DFT results

Crystal & System & Theory & Remark & Result \\
\hline
a-SiO$_2$ with 4.1 OH/nm² & reaction O-H* + O-HfCl3* → (O)2HfCl2* + HCl (later ligand exchange; following O-H* + HfCl4 → O-HfCl3* + HCl; the grafted Hf is bonded to one O and one OH of the surface), A = 1.45 nm² per surface cell & RPBE//r2SCAN+rVV10 & r2SCAN+rVV10 missed its lab check on barriers; a higher saddle may lie on the way; one patch of a glass that a learned potential made & activation energy E$_a$ 0.24 eV; reverse barrier height with respect to the products in their adsorbed state -0.27 eV; overall kinetic barrier for reaction and desorption (largest cumulative climb between any state and a later one) 0.50 eV \\
Si$_{0.5}$Ge$_{0.5}$(100)(2×1) at 1 ML H coverage (one H on each dimer atom) & reaction PH3 → PH2* + H* (opening one of the surface's Si-Ge bonds), A = 1.22 nm² per cell & rev-vdW-DF2//r2SCAN+rVV10 & r2SCAN+rVV10 missed its lab check on barriers; one random arrangement of the alloy & activation energy from the adsorbed state 1.51 eV; ΔE$_{TS}$ (vs. separated reactants) 1.29 eV \\
Si(110) slab with one H adsorbed on each Si atom of the top layer & reaction Si-H* + BCl3 → Si-Cl* + BHCl2, A = 1.25 nm² per cell & r2SCAN+rVV10 & this method missed its lab check on barriers & activation energy from the adsorbed state 1.01 eV; ΔE$_{TS}$ (vs. separated reactants) 0.74 eV \\
m-HfO$_2$(001) surface hydroxylated with 7.6 bridge-bonded OH per nm² & reaction O-H* + TaCl5 → O-TaCl4* + HCl (first ligand exchange), A = 1.06 nm² per surface cell & RPBE//r2SCAN+rVV10 & r2SCAN+rVV10 missed its lab check on barriers; a lower path may exist & activation barrier relative to the adsorbed state 0.91 eV; relative energy of the transition state (zero = separated reactants) 0.99 eV; overall kinetic barrier for reaction and desorption (largest cumulative climb between any state and a later one) 0.99 eV \\
amorphous Al2O3 with 7.2 OH per nm² & reaction OH* + PhCOOH → C7H5O2* + H2O (PhCOOH = benzoic acid), 1.11 nm² cell & r2SCAN+rVV10 & this method missed its lab check on barriers; a lower path may exist; an unconfirmed saddle; includes a surface proton's move; one patch of a glass that a learned potential made; the slab has a lower form & activation energy from the adsorbed state 0.49 eV \\
amorphous Si3N4 with 4.3 NH2 and 4.3 NH per nm² & reaction N-H* + Ru(EtCp)(dmpd) → N-Ru(EtCp)* + Hdmpd (Ru(EtCp)(dmpd) = (2,4-dimethylpentadienyl)(ethylcyclopentadienyl)ruthenium) at a full inhibitor layer of butanal (bound by butanal → C4H8O*; 0.9 per nm²), 1.16 nm² cell & optB88-vdW//r2SCAN+rVV10 & not checked against measurements; crowded by its periodic images; from a constrained structure, not a true saddle; its edge-sharing tetrahedra may be unusually reactive; one patch of a glass that a learned potential made; the slab has a lower form & activation energy from the adsorbed state 1.48 eV \\
clean Ge0.875Sn0.125(001)-2×1, strained to the lattice of Ge (−1.9%) & reaction GeH4(g) → GeH3* + H* (dissociative adsorption) at the two atoms of one dimer (bare Ge and bare Ge), 2.56 nm² cell & rev-vdW-DF2//r2SCAN+rVV10 & r2SCAN+rVV10 missed its lab check on barriers; one random arrangement of the alloy & activation barrier relative to the adsorbed state 0.69 eV; relative energy of the transition state (zero = separated reactants) 0.39 eV; reverse reaction barrier 1.66 eV; energetic span δE, max(E$_j$ − E$_i$) with state j after state i 0.69 eV \\
adsorbate-free Ge(001)-(2×1) strained biaxially by −1.5% in the surface plane & reaction GeH4(g) → GeH3* + H* (dissociative adsorption) at the two atoms of one dimer (bare Ge and bare Ge), A = 2.48 nm² per surface cell & HSE06-D3(BJ)//r2SCAN+rVV10 & r2SCAN+rVV10 missed its lab check on barriers & activation barrier relative to the adsorbed state 0.75 eV; relative energy of the transition state (zero = separated reactants) 0.25 eV; reverse reaction barrier 1.98 eV; energetic span δE, max(E$_j$ − E$_i$) with state j after state i 0.75 eV \\